PtTi₂S₃Se₃ (P3m1, trigonal), at the lattice parameters of PtZr₂S₃Se₃ by r2SCAN+rVV10 → calculated smallest direct gap 0.279 eV